DFT results

r2SCAN+rVV10//rev-vdW-DF2 run on reaction Ru(PhEt)(chd)* → Ru(chd)* + PhEt* on Ru(0001) precovered with 0.6 PhEt per nm², 1.59 nm² cell, PhEt: ethylbenzene, chd: 1,3-cyclohexadiene (remark: the same calculation in rev-vdW-DF2 missed its lab check on clean surfaces' barriers; the clean surface's value is doubtful; DFT didn't follow the whole path) finished: coverage-induced shift of the transition-state energy from its clean-surface value, both relative to the gas phase = -0.11 eV
RPBE//rev-vdW-DF2 run on bond-breaking step HCOOH* → HCOO* + H* on carbon-precovered rhodium (111), 4.0 C nm⁻², 1.01 nm² cell (remark: the clean surface's value is doubtful) finished: coverage-induced shift of the transition-state energy from its clean-surface value, both relative to the gas phase = 0.28 eV
RPBE//rev-vdW-DF2 run on reaction H2* → 2 H* on Al/Ni-terminated NiAl(110) precovered with 7.5 Cl per nm², 0.94 nm² cell (remark: it binds differently on the clean surface) finished: coverage-induced shift of the transition-state energy from its clean-surface value, both relative to the gas phase = -0.23 eV
r2SCAN+rVV10//rev-vdW-DF2 run on reaction Ir(EtCp)(cod)* → Ir(cod)* + (EtCp)* on Ir(111) precovered with 1.2 (EtCp) per nm², 1.61 nm² cell, cod: 1,5-cyclooctadiene (remark: the same calculation in rev-vdW-DF2 missed its lab check on clean surfaces' barriers; the barrier may be too high, as the path starts above the reactants' lowest state; the saddle is mainly another motion than the bond's breaking; it binds differently on the clean surface; the clean surface's value is doubtful) finished: coverage-induced shift of the transition-state energy from its clean-surface value, both relative to the gas phase = 0.46 eV